DFT results

When the (010) facet of orthorhombic AuAg$_5$Zn$_6$ (Cmmm) (13.1 Å film) is calculated with vdW-DF2, the work function φ is 4.83 eV. We ran HSE06 hybrid DFT on the (110) surface of NbIr4Al5 (P4/mmm) (8.4 Å film) and found that its work function φ is 4.90 eV.